Ga dangling bond with two As and one O back-bond near the Al$_2$O$_3$/Ga-terminated GaAs(001) interface, 0.5 Å into the GaAs from interface 2, the lower cation-terminated (001) face of GaAs against Al2O3, total charge 0, reaction: Ga• + NH3 → Ga-NH2 + H by HSE (remark: one path at one site in one model; the released atom ends up bonded, not free; not checked against measurements) => energy at the top of the minimum-energy path relative to the unreacted neutral dangling bond and isolated NH$_3$ 1.34 eV, final-state energy on the reaction path, measured from the unreacted neutral dangling bond and isolated NH$_3$ 0.91 eV
a 5-atom Pd cluster on monolayer h-BN, lowest form found, unreacted with the surface by GGA-PBEsol (remark: the same calculation in r2SCAN+rVV10 missed its lab check; a much lower form may have been missed; the program warned about an electronic state; a cluster changed between flat and heaped in this method; the flat form may be barely stable, or a saddle) => energy gain per atom on clustering of isolated adatoms (positive if clustering is favorable) 1.09 eV, ΔE for detaching one adatom to infinite separation on the surface 1.40 eV, energy per metal atom referenced to the bulk phase of the metal 2.00 eV, per-atom atomisation energy of the adsorbed cluster into gas-phase atoms, leaving the clean slab 2.44 eV, E$_{frag}$ (3 + 2 atoms, fragments adsorbed) 3.10 eV
(Ga, Li) co-doped anatase TiO$_2$ (1 Ga_Ti + 1 Li_i in 8 f.u.), lowest arrangement found, stress-free, space group P222 by r²SCAN+rVV10 (remark: not checked against measurements) => normalized projection of the VBM onto O atoms 0.97, Ti contribution to the conduction band minimum 0.98
electron-induced heterolytic cleavage AlFCl$_2$ → AlFCl⁺ + Cl⁻ in the gas phase by r²SCAN-D4//ωB97X-D3(BJ) (remark: not checked against measurements) => 0 K thermochemical limit for the reaction 9.66 eV